Computed values

Within r²SCAN with HSE06 band edges, an As self-interstitial (As$_{i}$) in Cu$_{6}$As$_{4}$S$_{9}$ (space group #1) (remark: further charges may be stable) is found to have a trap level E$_{t}$ − E$_{v}$ (+/−) of 0.08 eV and a trap depth E$_{c}$ − E$_{t}$ (+/−) of 1.03 eV.
Within r2SCAN meta-GGA, a dilute Cu solute in Co3Ru (space group P-6m2) (remark: it replaces Ru; with a chemical potential of 0.0 eV for the replaced atom) is found to have an E$_{sol}$ relative to the pure solute element of -0.12 eV.